First-principles data

potassium yttrium tetrafluoride (R-3m, rhombohedral) / GGA-PBE (remark: doubtful) / hole mass (harmonic mean over directions) 4.380 m_e
Bi2Sb2S3Se3 (Cm, monoclinic) / r²SCAN / hole mass (harmonic mean over directions) 0.584 m_e